Simulation summary

bare ruthenium (0001) vs. bare amorphous HfO2, initial uptake of bis(ethylcyclopentadienyl)ruthenium with no inhibitor, precursor pressure of 10 Pa by transition-state theory on rev-vdW-DF2//r²SCAN+rVV10 (no better than guessing on published processes) (remark: this method missed its lab check on sticking probabilities; first steps on ideal surfaces, not a film's selectivity; one patch of a glass that a learned potential made; the limits are for a further step that takes 1 s or no time; this approach missed its lab check on selectivity; uptake on Ru(0001) may be too high; uptake on bare HfO2 may be too low) → lower bound of the common logarithm of the ratio of the uptake rate on Ru(0001) to that on clean HfO2 at 150 °C 0.0, upper bound on log10 of the ratio of the uptake rate on Ru(0001) to that on bare HfO2 at 150 °C 19.6